Simulation summary

CaAg2GeS2Se2 (C2); TM; electron effective mass: 0.25 electron masses
Nb6CoRh (Pm-3, #200); r2SCAN; volume: 16.6 Å³ per atom